Computed values

With r2SCAN+rVV10//rev-vdW-DF2, we obtain for CH3CNHCH3* → CH3CNHCH2* + H* on Ru(0001) (remark: the same calculation in rev-vdW-DF2 missed its lab check) a forward activation barrier from the adsorbed reactant of 0.77 eV. With HSE06-D3(BJ)//r2SCAN+rVV10 with a ωB97M-V cluster correction, we obtain for the etch step (*O)SiF3 + MeOH(g) → *OH + SiF3(OCH3)(g) (MeOH breaking the last Si-O back bond; once the site has reacted with 2 HF) on single-silanol-terminated (101) surface of α-cristobalite SiO2 with a hydroxyl density of 4.9 nm⁻² (1.63 nm² surface cell) (remark: r2SCAN+rVV10 missed its lab check on barriers; a higher saddle may lie on the way; the saddle covers only a later part of the step; the saddle covers only part of the step) a backward activation energy E_a,b (adsorbed products as reference) of 0.95 eV. Calculations on a gas-phase ligand-exchange intermediate (reactants MoF6 + AlH(CH3)2, products MoHF5 + Al(CH3)2F) (singlet state, after bond formation but before bond cleavage) with PW6B95-D3(BJ)//ωB97X-D3(BJ) (remark: not checked against measurements) yield a relative enthalpy at 298 K (vs. separated reactants) of -128.3 kJ mol⁻¹. Calculations on the gas-phase dissociative ionization e⁻ + NbCl5(CO) → NbCl4(CO)⁺ + Cl + 2 e⁻ with PBE0-D3(BJ)//ωB97X-D3(BJ) (remark: not checked against measurements) yield a thermodynamic threshold energy at 0 K of 10.62 eV. With r2SCAN+rVV10, we obtain for the reaction Hf* + 4 Cl* + 2 PEt3(g) → Hf vacancy + HfCl4(PEt3)2(g) at a top Hf atom (originally bonded to 4 O and 3 Cl) on chlorinated monoclinic HfO2(-111), with 9.2 Cl per nm² (1.31 nm² cell) (remark: not checked against measurements; includes the strain of a crowded layer; may include a rearrangement of the surface) an overall reaction energy, normalised to the number of atoms removed of -0.63 eV. Calculations on the breaking of the Si-O bond in a cluster model of SiO2, SiF3-OSiH3, on reaction with HF2⁻ in the aqueous phase (associative attack at 1 molar etchant, with 3 more water molecules included explicitly) with ωB97M-V/SMD//B3LYP-D4 (remark: this method missed its lab check; rough, as its top isn't a saddle) yield a largest free energy barrier at 25 °C measured from the reactants or any preceding minimum of 25.9 kJ mol⁻¹ and a base-10 logarithm of the per-bond Eyring rate in s⁻¹ at 25 °C and an etchant concentration of 1 mol L⁻¹ of 8.2. Calculations on the gas-phase reaction MoCl5 + cyclo[OSiH2OSiH2] → Mo(OSiH2OSiH2Cl)Cl4 (second reactant: a molecular model of a siloxane ring of two Si; surface modeled: silica) with PW6B95-D3(BJ)//ωB97X-D3(BJ) (remark: not checked against measurements) yield an enthalpy barrier at 298 K with respect to the free reactants on the doublet potential energy surface of -43.6 kJ mol⁻¹. With ωB97X-D3(BJ), we obtain for the reactant complex of the gas-phase reaction WCl5 + SiH(OSiH3)3 → WHCl4 + SiCl(OSiH3)3 (doublet; second reactant: a molecular model of a hydride; surface modeled: silica) a S_rel (298 K, 1 bar, separated reactants as zero) of -198.6 J/(mol K), a r(W–O) for the extra bond linking the two reactants of 2.22 Å, a W-O Mayer bond order (extra bond between the reactants) of 0.31, a Σq_Hirshfeld (atoms of reactant 1) of -0.04 e and an integrated spin density on the atoms of reactant 1 of 0.97.